First-principles data

crystal	system	functional	remark	result
amorphous InGaZnO4 (a-InGaZnO4)	Zn atom (bonded to 4 O at 1.92 to 2.07 Å), sample 3, generated by quenching, no defect introduced	r2SCAN with semicore states	such values missed their lab check; a learned potential made the glass	zinc-67 quadrupolar coupling C_Q -15.3 MHz
amorphous InZnO_x (In/Zn = 1/3)	Zn atom (bonded to 4 O; 3.93 Å from the defect) (the higher in coupling of 2 such) at an O vacancy holding one H (charge +1; as H on metal; the missing O was bonded to 1 In and 3 Zn; nearest metals Zn at 1.9 Å, Zn at 1.9 Å, Zn at 2.5 Å, In at 2.7 Å and In at 3.3 Å)	r²SCAN	such values missed their lab check; a learned potential made the glass; the structure isn't a minimum in HSE06	zinc-67 quadrupolar coupling C_Q 19.2 MHz; electric-field-gradient (EFG) asymmetry η 0.89
amorphous In-Ga-Zn oxide (In:Ga:Zn = 1:1:4)	Zn atom (bonded to 4 O at 1.96 to 2.06 Å), defect-free, quenched sample 4	LAK on r2SCAN geometries	such values missed their lab check; a learned potential made the glass	zinc-67 quadrupolar coupling C_Q 23.1 MHz
amorphous In-Ga-Zn oxide (In:Ga:Zn = 2:1:3)	Zn atom (bonded to 4 O; 2.31 Å from the defect) at interstitial H (charge -1; as H on metal; nearest metals Zn at 1.6 Å, Zn at 1.9 Å, Zn at 2.1 Å, Zn at 2.3 Å and Zn at 3.0 Å)	HSE06 on r2SCAN geometries	such values missed their lab check; a learned potential made the glass; usually not the lowest form at this charge	zinc-67 quadrupolar coupling C_Q -30.9 MHz
amorphous indium gallium zinc oxide with an atomic ratio of In:Ga:Zn = 1:2:1	Zn atom (bonded to 4 O at 1.90 to 2.00 Å), sample 3, generated by quenching, no defect introduced	LAK on r2SCAN geometries	such values missed their lab check; a learned potential made the glass	zinc-67 quadrupolar coupling C_Q 17.4 MHz
amorphous GaZnO_x (Ga/Zn = 1/1)	Zn atom (bonded to 4 O; 3.09 Å from the defect) at an O vacancy holding two H (charge 0; as two H on metals; the missing O was bonded to 2 Ga and 2 Zn; nearest metals Ga at 1.9 Å, Zn at 2.3 Å, Zn at 2.7 Å, Zn at 3.0 Å and Ga at 3.0 Å)	HSE06 on r2SCAN geometries	such values missed their lab check; a learned potential made the glass	zinc-67 quadrupolar coupling C_Q 15.7 MHz
amorphous indium gallium zinc oxide with an atomic ratio of In:Ga:Zn = 1:3:6	Zn atom (bonded to 4 O; 3.97 Å from the defect) at interstitial H (charge -1; as H on metal; nearest metals Zn at 1.6 Å, Zn at 1.7 Å, Ga at 2.3 Å, Zn at 2.8 Å and In at 3.1 Å)	LAK on r2SCAN geometries	such values missed their lab check; a learned potential made the glass; usually not the lowest form at this charge	zinc-67 quadrupolar coupling C_Q -26.5 MHz
amorphous InZnO_x (In/Zn = 1/1)	Zn atom (bonded to 4 O at 1.90 to 2.03 Å), sample 1, generated by quenching, no defect introduced	HSE06 on r2SCAN geometries	such values missed their lab check; a learned potential made the glass	zinc-67 quadrupolar coupling C_Q -22.7 MHz
amorphous indium gallium zinc oxide with an atomic ratio of In:Ga:Zn = 1:3:2	Zn atom (bonded to 4 O at 1.89 to 2.01 Å), sample 5, generated by quenching, no defect introduced	LAK on r2SCAN geometries	such values missed their lab check; a learned potential made the glass	zinc-67 quadrupolar coupling C_Q 18.9 MHz
amorphous indium gallium zinc oxide with an atomic ratio of In:Ga:Zn = 3:2:1	Zn atom (bonded to 5 O at 1.99 to 2.15 Å), sample 1, generated by quenching, no defect introduced	r2SCAN with semicore states	such values missed their lab check; a learned potential made the glass	zinc-67 quadrupolar coupling C_Q 17.9 MHz
amorphous InZnO_x (In/Zn = 1/2)	Zn atom (bonded to 4 O; 2.79 Å from the defect) at interstitial H (charge +1; as a hydroxyl; nearest metals Zn at 2.5 Å, Zn at 2.6 Å, In at 2.6 Å, In at 2.6 Å and Zn at 2.8 Å)	LAK on r2SCAN geometries	such values missed their lab check; a learned potential made the glass	zinc-67 quadrupolar coupling C_Q -11.5 MHz
amorphous indium gallium zinc oxide with an atomic ratio of In:Ga:Zn = 5:1:3	Zn atom (bonded to 5 O at 2.01 to 2.25 Å), sample 3, generated by quenching, no defect introduced	r²SCAN	such values missed their lab check; a learned potential made the glass	zinc-67 quadrupolar coupling C_Q -10.3 MHz; electric-field-gradient (EFG) asymmetry η 0.44